Simulation summary

Calculations on ordered Mg2In0.5Ga0.5SbN4 (Pm, monoclinic) with GGA-PBEsol (remark: doubtful: two programs disagree under PBEsol) yield a formation energy of -0.41 eV atom⁻¹.
With HSE06, we obtain for InAuSc (F-43m, cubic) (remark: doubtful: it includes the strain energy of another functional's geometry) a formation energy of -0.64 eV atom⁻¹.
Calculations on SnAg5Sb (P4/mmm, tetragonal) with HSE06 yield a volume of 21.1 Å³ per atom.
Calculations on Ca2MgNBi (P4/mmm, tetragonal) (in the Ca2MgNSb lattice) with optPBE-vdW (remark: without LO-TO splitting) yield a highest phonon wavenumber at q = 0 (without LO–TO splitting) of 439 1/cm.
With HSE06, we obtain for LiRh3Ca2 (R-3m, rhombohedral) a lowest optical phonon frequency at Γ (imaginary shown as negative) of 110.2 1/cm.
With PBEsol+DMFT, we obtain for Co7Ti (Fm-3m, cubic) a theoretical E_gap of 0.00 eV.
With rVV10, we obtain for MgWS4 (C2/c) a conduction-band effective mass of 0.82 m0.
Calculations on Al2Pd (Fm-3m, cubic) (+4.5% [110]/[001] shear strain) with EAM (force field) (remark: without LO-TO splitting) yield a highest phonon wavenumber at q = 0 (without LO–TO splitting) of 222 1/cm.